Simulation summary

## complexation equilibrium [TiCl(OH)3(H2O)2] + H⁺ + Cl⁻ ⇌ [TiOCl2(H2O)3] + H2O in aqueous medium
r2SCAN-D4/SMD//B3LYP-D4 with no outer waters and a literature proton hydration energy results
remark: not checked against measurements, and ωB97M-V/SMD's mean absolute error on binding constants is 8.1 log units; a structure keeps a stray imaginary mode
log K_eq at 25 °C: 5.2

## HBr adsorbed on TiN(111), with a full layer of O in the places of the next N, and H on one O in three, coverage 1.08 per nm², intact
vdW-DF2 results
remark: not checked against measurements; an idealized termination; at best metastable, as a reacted form is lower in r2SCAN+rVV10
adsorption energy, defined as E(adsorbate/surface) − E(surface) − E(free adsorbate): -0.28 eV

## reduced-density amorphous InGaZnO4 (ρ = 5.24 g cm⁻³), O atom (bonded to 1 In, 1 Ga and 1 Zn; 3.48 Å from the defect) at an O vacancy (charge 0; the missing O was bonded to 2 Ga and 2 Zn; nearest metals Ga at 1.5 Å, Ga at 1.6 Å, Zn at 2.5 Å, Zn at 3.3 Å and Zn at 3.6 Å)
r2SCAN meta-GGA results
remark: such values missed their lab check; a learned potential made the glass
electric quadrupole coupling constant C_Q of the O-17 nucleus: 4.89 MHz
EFG asymmetry parameter η: 0.25

## amorphous In-Ga-Zn-O (In:Ga:Zn = 1:3:2), Ga atom (neighbours O at 1.84, 1.84 and 1.90 Å; H at 1.55 Å; nearest metal Ga at 2.81 Å; 1.55 Å from the defect) at an O vacancy holding one H (charge 0; as H on metal; the missing O was bonded to 3 Ga; nearest metals Ga at 1.7 Å, Ga at 2.0 Å, Ga at 2.1 Å, Ga at 3.4 Å and Ga at 3.6 Å)
HSE06 on r2SCAN geometries results
remark: a learned potential made the glass; this form is never the stable one in HSE06
s contribution to the local spin moment in the PAW sphere: 0.018 electrons
on-site p spin magnetisation within the PAW radius: 0.024 electrons
d spin density integrated over the atom's PAW sphere: 0.003 electrons

## Ga-Zn-O in the amorphous phase (Ga:Zn at. ratio 1:5), O atom (bonded to 4 Zn; 3.74 Å from the defect) at an O vacancy (charge +2; the missing O was bonded to 4 Zn; nearest metals Zn at 2.4 Å, Zn at 2.5 Å, Zn at 2.5 Å, Zn at 2.7 Å and Zn at 3.6 Å)
HSE06 on r2SCAN geometries results
remark: such values missed their lab check; a learned potential made the glass
electric quadrupole coupling constant C_Q of the O-17 nucleus: 2.88 MHz

## amorphous In-Ga-Zn-O (In:Ga:Zn = 3:1:2), O atom (bonded to 2 In and 1 Ga; 3.16 Å from the defect) at interstitial H (charge +1; as a hydroxyl; nearest metals In at 2.6 Å, In at 2.6 Å, In at 2.7 Å, In at 3.1 Å and In at 3.3 Å)
r2SCAN meta-GGA results
remark: such values missed their lab check; a learned potential made the glass
electric quadrupole coupling constant C_Q of the O-17 nucleus: 6.85 MHz
EFG asymmetry parameter η: 0.41

## dissociation of adsorbed CH3CH2C(O)CHCHCCH into adsorbed CH3CHC(O)CHCHCCH and H on Mo(110)
rev-vdW-DF2 results
length of the breaking C-H bond in the transition state: 1.47 Å
transition-state imaginary-mode wavenumber with immobile slab atoms, sign dropped: 793 cm-1
net charge on the adsorbate at the saddle point (Bader partitioning): -2.20 e
ΔZPE‡ (forward): -0.12 eV

## β-Si3N4(0001) (6.0 NH2/nm², 6.0 NH/nm²), Cl atom (in Cl2H2HfN; bonded to Hf; accepting an H bond from N; one of 2 alike) of the adsorbed product of the step N-HfCl3* + NH3 → N-HfCl2(NH2)* + HCl (earlier: HfCl4 binds at N-H and loses Cl as HCl), surface concentration Γ = 0.67 nm⁻²
r2SCAN+rVV10 results
remark: the product may have lower forms
interatomic distance between bonded Cl and Hf atoms: 2.54 Å
hydrogen-bond distance to the H of the donor N–H group: 2.30 Å
height above the topmost non-hydrogen atom of the adsorbate-free surface: 2.5 Å

## GaLa3Br3 (space group Pm-3m, No. 221), r²SCAN geometry
HSE06 + Boltzmann transport with a constant mean free path results
remark: not checked against measurements; without dispersion, so weakly bound layers or chains may lie too far apart
transverse ordinary magnetoresistance Δρ/ρ_0 (three-axis mean, B × mean free path = 100 T·nm): 1.4 %
transverse ordinary magnetoresistance Δρ/ρ_0 (three-axis mean, B × mean free path = 1000 T·nm): 41 %
orbital Δρ/ρ (B ∥ I, three-axis average, Bℓ = 100 T nm): 0.42 %
orbital Δρ/ρ (B ∥ I, three-axis average, Bℓ = 1000 T nm): 4.5 %

## L12 Sn3La, r²SCAN geometry
HSE06 + Boltzmann transport with a constant mean free path results
remark: not checked against measurements
transverse ordinary magnetoresistance Δρ/ρ_0 (three-axis mean, B × mean free path = 100 T·nm): 2.5 %
transverse ordinary magnetoresistance Δρ/ρ_0 (three-axis mean, B × mean free path = 1000 T·nm): 53 %
orbital Δρ/ρ (B ∥ I, three-axis average, Bℓ = 100 T nm): 1.6 %
orbital Δρ/ρ (B ∥ I, three-axis average, Bℓ = 1000 T nm): 23 %

## acid dissociation [SrCl(H2O)7]⁺(aq) ⇌ [SrCl(OH)(H2O)5](aq) + H2O + H⁺(aq)
ωB97M-V/SMD//B3LYP-D4 with no outer waters and a literature proton hydration energy results
remark: this method missed its lab check; the method's mean absolute error on like measurements is 4.1 log units
pKa value at 25 °C: 15.8
standard free energy of reaction (ΔG°_r, 25 °C): 89.9 kJ mol⁻¹

## the aqueous equilibrium [Mo(OH)(H2O)5]²⁺ ⇌ [Mo(OH)2(H2O)4]⁺ + H⁺
ωB97M-V/SMD//B3LYP-D4 with 12 explicit outer waters results
remark: this method missed its lab check; the method's mean absolute error on like measurements is 1.6 log units
pKa value at 25 °C: 5.2
standard free energy of reaction (ΔG°_r, 25 °C): 29.4 kJ mol⁻¹

## pristine Ru(0001), tetrakis(dimethylamido)hafnium adsorbed on a full inhibitor layer of bis(dimethylamino)dimethylsilane (bound by SiMe2(NMe2)2 → SiC6H17N2* + ½ H2; 1.9 per nm²), less one molecule per cell,, cell footprint 1.57 nm², gas pressure set to 10 Pa
transition-state theory on r2SCAN+rVV10 results
remark: not checked against measurements; with estimated vibrations
log10 θ_eq of the intact molecule at 250 °C, neglecting reactions: -4.6

## the aqueous equilibrium [Zn(H2O)6]²⁺ + F⁻ ⇌ [ZnF(H2O)5]⁺ + H2O
LC-ωPBE-D3(BJ)/SMD//B3LYP-D4 with no outer waters results
remark: the same calculation in ωB97M-V/SMD missed its lab check; the method's mean absolute error on like measurements is 8.8 log units
log10 of the stability constant at 25 °C: 12.4

## gaseous TiCpH2⁻, triplet, anion of: (cyclopentadienyl)dihydridotitanium
PBE0-D3(BJ)//ωB97X-D3(BJ) results
remark: the singlet is spin-contaminated, so the true gap is probably about twice this
singlet–triplet splitting ΔE_ST (singlet minus triplet, no ZPE): 0.30 eV

## Al2O3(0001) (α phase, clean surface), Zr atom (bonded to 4 N, and to 3 O of the surface) of intact adsorbed Zr(NMe2)4, surface concentration Γ = 0.73 nm⁻²
r2SCAN on r2SCAN+rVV10 geometries results
ground-state partial charge on Zr from Bader analysis: 2.49 e
Bader atomic charge q(Zr) in the core-hole final state, hole charge counted: 2.38 e
change in adsorbate Bader electron population from the ground state to the core-hole state (overestimates electron transfer): 0.31